Computed values

orthorhombic HfAs$_2$ (Pnma), point defect H$_\text{i}$
functional: r2SCAN
remark: in a cell of 24 atoms
binding energy of one added H atom: -1.17 eV
volume that one added H atom takes up: 6.0 Å³

monoclinic Fe$_2$MnGa (P2$_1$/m), point defect H$_\text{i}$
functional: r2SCAN
binding energy of one added H atom: 0.02 eV
volume that one added H atom takes up: 2.9 Å³
change of the cell's net moment with one H atom added: 0.19 μB
net moment lost on adding one H atom: -0.19 μB